Calculated properties

Formula; Method; Remark; log10 of the forward rate constant in site⁻¹ s⁻¹ at 200 °C and unit coverages; log10 of the forward rate constant in site⁻¹ s⁻¹ at 300 °C and unit coverages; log10 of the forward rate constant in site⁻¹ s⁻¹ at 400 °C and unit coverages; 300 °C reverse rate constant per site at unit coverages, log10(k/s⁻¹)
reaction CH3C(O)2CHC(CH)O* + O* → CH3C(O)2CHC(C)O* + OH* on the Ir(100) surface; harmonic transition-state theory on r²SCAN+rVV10//rev-vdW-DF2; the same calculation in rev-vdW-DF2 missed its lab check on barriers; 2.9; 4.7; 5.9; 3.7